Simulation summary

Bi6Se2Te7 [C2/m]; r2SCAN+rVV10; mean electron mass 0.13 m_e
Na₃In₂Cl₅ [C2/m]; PBE (remark: doubtful); mean electron mass 0.72 m_e
GeSi₂O₆ [C222], under uniaxial strain of +1% in the [010] direction; PBE; mean electron mass 0.54 m_e
ilmenite-type magnesium metastannate [R3̄], -1.5% equibiaxial strain in (0001); WC; mean electron mass 0.28 m_e
yttrium tantalate (YTaO₄) [P4/nbm]; LDA; mean electron mass 2.86 m_e
Sn₂HfSiO₈ [P2], keeping the Sn₂GeSiO₈ lattice; r2SCAN; mean electron mass 0.38 m_e
Ge₄SSe₂Te [Pm], under uniaxial strain of -2.25% in the [010] direction; rev-vdW-DF2; mean electron mass 0.26 m_e
ScGaN2 [R-3m]; PBE; mean electron mass 0.52 m_e
NaSnP [P63mc], +1% biaxial strain in the (10-10) plane; RPBE; mean electron mass 0.28 m_e
SnSiO₄ [Pmma]; r2SCAN; mean electron mass 0.55 m_e
ScAlN₂O₈ [C2]; PBE (remark: doubtful); mean electron mass 4.29 m_e
Sc₂InYN₄ [P2/m]; rev-vdW-DF2; mean electron mass 0.28 m_e